DFT-r2SCAN run on MoTe (P63/m), (13-40) surface finished: surface energy per unit area = 0.05 J/m^2
DFT-r2SCAN run on Si3Te2O12 (R-3, rhombohedral), (10-14) slab finished: surface energy per unit area = 1.22 J/m^2
DFT-r2SCAN run on Dy31SbO48 (R3, rhombohedral), (0001) slab finished: surface energy per unit area = 1.11 J/m^2
DFT-r2SCAN run on Pr3Sm2Ge3 (I4cm, tetragonal), (1 0 2) slab finished: surface energy per unit area = 0.97 J/m^2